Simulation summary

formula & space group & system & method & remark & ΔEf [eV atom⁻¹] \\
\hline
InAl4AsSb4 & Imm2 & - & DFT (PBEsol) & - & -0.14 \\
TiNbO4 & C2/m & - & DFT (r2SCAN) & - & -3.05 \\
Mn2Ga2S5 & P-3m1 & FM & DFT-LDA & doubtful: it includes the strain energy of another functional's geometry & -0.53 \\
ScPtCuSn & F-43m & - & PET-OMat-S (machine-learned potential) & - & -0.67 \\